Calculated properties

stannite SnCdCu2Se4 (I-42m), +2.25% shear deformation between [100] and [001] by GGA-PBEsol → energy relative to the unstrained cell 1.099 meV/atom, shear stress 0.658 GPa
monoclinic ReMo2S4Se2 (Cm), under biaxial strain of -1.5% in the (001) plane by rev-vdW-DF2 → energy relative to the unstrained cell 3.264 meV/atom, mean in-plane stress, positive in tension -1.862 GPa
monoclinic CuAg9 (C2/m), +2% axial strain along [001] at fixed cross-section by EAM (force field) → energy relative to the unstrained cell 3.027 meV/atom, uniaxial stress, positive in tension 2.818 GPa
Ge3Si2C (P3m1), -2% biaxial strain in the (10-10) plane by PET-OMAD-S (machine-learned potential) → energy relative to the unstrained cell 9.186 meV/atom, mean in-plane stress, positive in tension -4.147 GPa
Ti4Al3 (P6/mmm), +2% uniaxial strain along [11-20], other dimensions held by EAM (force field) (remark: doubtful: it relaxed to a cell whose proportions differ from the given one's by over 8%) → energy relative to the unstrained cell 3.888 meV/atom, uniaxial stress, positive in tension 3.660 GPa
cubic Cu2Ta (Fd-3m), +1.6% biaxial strain parallel to (110), zero out-of-plane strain by r²SCAN (remark: doubtful) → energy relative to the unstrained cell 8.359 meV/atom
orthorhombic ordered Ba0.5Ca0.5Pb2 (Pnma), under biaxial strain of +3% in the (010) plane by HSE (remark: doubtful) → energy relative to the unstrained cell 10.52 meV/atom
1T-PtS2, under biaxial strain of +1% in the (10-10) plane by rVV10 → energy relative to the unstrained cell 1.081 meV/atom, mean in-plane stress, positive in tension 1.130 GPa